DFT results

| Formula | Symmetry | Case | Method | Remark | Result |
|---|---|---|---|---|---|
| CoAl | Pm-3m | under a constant hydrostatic pressure of 4 GPa, in tension along [111], other stresses relaxed, stress and strain counted from the hydrostatic state | r2SCAN | run without spin, though a magnetic state lies lower at the highest stress | volume change (at 15% tensile strain) 8.8 %; volume change (at 17.5% tensile strain) 10.1 %; volume change (at 20% tensile strain) 11.4 %; volume change (at 22.5% tensile strain) 12.6 %; volume change (at 25% tensile strain) 13.8 %; volume change (at 27.5% tensile strain) 15.0 % |
| Ru | P6_3/mmc | periodically ordered alloy containing 1 Li_Ru per 16 Ru lattice sites, charge-neutral Ru15Li cell with P-6m2 symmetry, under [0001] uniaxial tensile stress, remaining stresses zero | r2SCAN | run without spin, though a magnetic state lies lower at the highest stress | volume change (at 1% tensile strain) 0.5 %; volume change (at 2.5% tensile strain) 1.3 %; volume change (at 5% tensile strain) 2.8 %; volume change (at 7.5% tensile strain) 4.3 %; volume change (at 10% tensile strain) 5.8 %; volume change (at 12.5% tensile strain) 7.3 % |
| Co | P6_3/mmc | (10-10) equi-biaxial tensile straining with free Poisson relaxation perpendicular to the plane | PBEsol | - | volume change (at 0.8% biaxial strain) 1.0 %; volume change (at 2% biaxial strain) 2.5 %; volume change (at 4% biaxial strain) 5.0 %; volume change (at 6% biaxial strain) 7.6 % |
| TaSi2 | P6222 | C40 structure, in shear on (11-20) along [0001], other stresses relaxed | r2SCAN | - | volume change (at 19.2% shear strain) 1.6 %; volume change (at 20.2% shear strain) 1.7 %; volume change (at 20.6% shear strain) 1.8 %; volume change (at 21% shear strain) 1.8 %; volume change (at 21.4% shear strain) 1.9 %; volume change (at 21.9% shear strain) 1.9 % |
| Ga1 N1 | P6_3mc | periodically ordered alloy containing 1 B_Ga per 8 Ga lattice sites, hexagonal wurtzite, P3m1-symmetric Ga7BN8 cell with no net charge, stretched along [0001], free of lateral and shear stress | r2SCAN | - | volume change (at 1% tensile strain) 0.6 %; volume change (at 2.5% tensile strain) 1.6 %; volume change (at 5% tensile strain) 3.3 %; volume change (at 6.2% tensile strain) 4.2 %; volume change (at 7.5% tensile strain) 5.1 %; volume change (at 8.1% tensile strain) 5.6 % |
| Al3 Nb1 | I4/mmm | TiAl3-type (D022) structure, pulled in tension along [100] under a constant hydrostatic pressure of 4 GPa, other stresses allowed to relax, with stress and strain zeroed at the pressurized state | r2SCAN | past the first instability in r2SCAN | volume change (at 15% tensile strain) 8.3 %; volume change (at 16.2% tensile strain) 8.6 %; volume change (at 17.5% tensile strain) 7.0 % |
| W | Im-3m | periodically ordered alloy containing 1 P_W per 16 W lattice sites, W15P cell in Pm-3m, no net charge, uniaxial-stress tension in [100], other stress components zero | r2SCAN | - | volume change (at 13.9% tensile strain) 4.0 %; volume change (at 15% tensile strain) 4.1 %; volume change (at 16.2% tensile strain) 4.1 %; volume change (at 17.5% tensile strain) 4.1 % |
| C1 Mo2 | Pbcn | ζ-Fe2N-type structure (a < c < b), uniaxial tension along [010], other stresses relaxed | r2SCAN | past the first instability in r2SCAN | volume change (at 12.5% tensile strain) 5.8 %; volume change (at 15% tensile strain) 6.9 %; volume change (at 17.5% tensile strain) 7.6 %; volume change (at 20% tensile strain) 8.3 % |
| Al3 Sc1 | Pm-3m | L12 phase, under P = −2 GPa, tensile loading along [100], remaining stress components relaxed, stress and strain referred to the hydrostatic state | r2SCAN | past the first instability in r2SCAN | volume change (at 27.5% tensile strain) 20.2 %; volume change (at 30% tensile strain) 22.2 %; volume change (at 32.5% tensile strain) 24.1 %; volume change (at 35% tensile strain) 25.8 % |
| Al1 Fe1 | Pm-3m | under uniaxial tension along [110], all other stress components relaxed | r2SCAN | a lower, probably false magnetic state was set aside; run without spin, though a magnetic state lies lower at the highest stress | volume change (at 1% tensile strain) 0.5 %; volume change (at 2.5% tensile strain) 1.4 %; volume change (at 5% tensile strain) 2.9 % |
| O2 Ti1 | P4_2/mnm | rutile-type, [100] uniaxial tension, all other stress components relaxed | r2SCAN | - | volume change (at 1% tensile strain) 0.2 % |
| Ti2AlN | P63/mmc | MAX-phase structure, in tension along [10-10], other stresses relaxed | r2SCAN | - | volume change (at 1% tensile strain) 0.6 %; volume change (at 2.5% tensile strain) 1.5 %; volume change (at 5% tensile strain) 3.0 %; volume change (at 7.5% tensile strain) 4.5 %; volume change (at 10% tensile strain) 5.9 %; volume change (at 12.5% tensile strain) 7.4 % |
| Cd1 Te1 | F-43m | under uniaxial tension along [211], all other stress components relaxed | r2SCAN | - | volume change (at 15% tensile strain) 4.9 %; volume change (at 17.5% tensile strain) 6.0 %; volume change (at 19% tensile strain) 7.0 %; volume change (at 20% tensile strain) 7.6 %; volume change (at 21.2% tensile strain) 8.6 %; volume change (at 22.5% tensile strain) 10.2 % |
| As1 In1 | F-43m | under uniaxial compression along [110], all other stress components relaxed | r2SCAN | - | volume change (at 12% compressive strain) -6.3 % |
| In1 P1 | P6_3mc | wurtzite phase, under pure shear stress on the (0001) plane in the [2-1-10] direction | r2SCAN | - | volume change (at 21% shear strain) -1.4 %; volume change (at 24.5% shear strain) -1.9 %; volume change (at 28% shear strain) -2.6 %; volume change (at 31.5% shear strain) -3.4 %; volume change (at 33.2% shear strain) -3.8 %; volume change (at 35% shear strain) -4.2 % |
| Rh | Fm-3m | under uniaxial compression along [110], all other stress components relaxed | r2SCAN | past the first instability in r2SCAN | volume change (at 12% compressive strain) -5.4 %; volume change (at 14% compressive strain) -5.4 %; volume change (at 16% compressive strain) -4.4 %; volume change (at 17.3% compressive strain) -3.6 %; volume change (at 18% compressive strain) -2.1 %; volume change (at 18.5% compressive strain) -1.0 % |